DFT results

With DFT (PBE), we obtain for the (010) surface of BaGa2As2 (P2_1/c) (slab thickness = 5.1 Å) an ionization potential of 3.4 eV.

With DFT (r2SCAN), we obtain for the (11-20) surface of Al2CS (R3m) (slab thickness = 5.2 Å) an ionization potential of 4.5 eV.